hydroxylated wurtzite ZnO(101̄0) with 3.0 terminal OH, 3.0 bridging OH and 3.0 H₂O per nm², W atom (in F5W; bonded to 5 F, and to O of the surface) of the adsorbed product of the step O-H* + WF6 → O-WF5* + HF, θ = 0.75 nm⁻² by PBEsol ΔSCF on r²SCAN+rVV10 geometries (remark: not checked against measurements; the product may have lower forms; less sure, as electrons probably drifted into a level that the hole pulls down; less sure for a transition metal in a compound) => core-level W 4f7/2 binding-energy shift (relative to W bonded to 6 F in gaseous WF6) -3.76 eV